First-principles data

SrO3 (space group Aea2)
functional: HSE06
theoretical bandgap: 4.48 eV

hexagonal Laves phase MgIr2
functional: r2SCAN+rVV10
net magnetic moment μ: 0.00 μ_B/atom